First-principles data

RPBE//rev-vdW-DF2 predicts that the reaction cyclo[C(C(C)(CH2))CHCC(C)CHCH]* → CH2C(C)C(CHC)CHCHCC* on Ru(10-11) (remark: not checked against measurements) has a ΔEr (each adsorbed species calculated separately) of -0.50 eV.
optB88-vdW//rev-vdW-DF2 predicts that the reaction Mo(PhMe)* → Mo(cyclo[C(CH2)CHCHCHCHCH])* + H* on Mo(110) (remark: this method puts whole depositions too far uphill) has a ΔEr (each adsorbed species calculated separately) of -0.65 eV.
optB88-vdW//r2SCAN+rVV10 gives the reaction [S]* + Hf(NO3)4 → NO3* + [S]Hf(NO3)3* at a full inhibitor layer of butanethiol (bound by BuSH → C4H9* + S* + ½ H2; 2.7 per nm²), less one molecule per cell, on pristine W(110) (slab cell with a surface area of 1.48 nm²) (remark: not checked against measurements; other bonds change too) a reaction energy with the products still adsorbed, referenced to the separated reactants of -11.40 eV and a ΔEr for non-interacting reactants going to non-interacting products of -3.83 eV.
rev-vdW-DF2//r2SCAN+rVV10 predicts that the reaction O-Hf(C5H5)(NMe2)2* → O-HfH(C5H5)(NMe2)* + MeN=CH2 (β-hydride elimination; following O-H* + HfCp(NMe2)3 → O-Hf(C5H5)(NMe2)2* + HNMe2; the grafted Hf is bonded to one O of the surface) on α-cristobalite SiO2(101) with 4.9 single silanols per nm² (1.63 nm² cell) (remark: not checked against measurements) has a reaction energy ΔEr to the isolated products of 2.25 eV, an energy change of reaction to the separated products at the most favorable site identified of 2.20 eV, an energy of reaction to the adsorbed products (desorption not included) of 1.57 eV and a desorption energy of the volatile product of 0.69 eV.
RPBE//rev-vdW-DF2 gives the reaction RhF* → Rh* + F* on Rh(111) precovered with 6.0 N per nm² (1.01 nm² cell) (remark: this method puts whole depositions too far uphill; the layer has a lower arrangement that the search missed) a ΔEr (each adsorbed species calculated separately) of 0.56 eV.
RPBE//rev-vdW-DF2 gives the dissociation of adsorbed Ta(HI)NI3 to adsorbed TaNI3 and HI on N-terminated ε-TaN(10-11) (remark: this method puts whole depositions too far uphill) a ΔEr (each adsorbed species calculated separately) of -1.52 eV.
rev-vdW-DF2 gives decomposition of adsorbed CC(CF3)O to adsorbed CF3CO and adsorbed atomic carbon on the Ir(211) surface (remark: not checked against measurements) a ΔEr (each adsorbed species calculated separately) of -0.24 eV.